Simulation summary

compound	space group	system	theory	remark	result
monoclinic GaZn8Mg3	Cm	neutral V_{Mg} center (next to 1 Ga, 3 Mg and 12 Zn), simulation box of 36 atoms	PBEsol	-	density of states within about 0.4 eV of the Fermi energy 0.301 states/eV per atom
Cs4Ag2PBi	Amm2	neutral Bi interstitial, 32-atom cell, from the pure elements	LDA	doubtful: it includes the strain energy of another functional's geometry	formation enthalpy 0.5 eV
TiNb2Si2	P4/mbm	-	PET-MAD-S 1.6 (machine-learned potential)	-	formation energy from the elements -0.8 eV per atom
rhombohedral AlZn2AgSc4	R-3m	-	PET-MAD-S 1.6 (machine-learned potential)	without LO-TO splitting	ω_max(Γ) 285 1/cm
CuAl2O4	I41/amd	Au substituting for Cu, 1 in 4	PBEsol+SOC	-	density of states within about 0.4 eV of the Fermi energy 0.514 states/eV per atom; total spin magnetic moment of the cell 3.636 Bohr magnetons; highest spin moment of any atom 0.640 Bohr magnetons; highest atom-resolved orbital moment m_L in absolute value 0.195 Bohr magnetons
heterogenite-3R (HCoO2)	-	(11-20)-oriented surface, 11.4 Å thin film	BEEF-vdW	-	magnetic moment 0.2 μB per atom
hexagonal SnY4N2S	P-6m2	Se_{S} center, 1/4 substitution	BLYP	-	density of states within about 0.4 eV of the Fermi energy 0.335 states/eV per atom
zircon-type VLuO4	I4_1/amd	Sc_{Lu} center, 1/8 substitution	r²SCAN	-	a-axis length 6.988 Å; unit-cell parameter c 6.203 Å; doped-site bond distance d_avg, averaged over the 8 nearest neighbours 2.270 Å; volume change per atom -1.007 %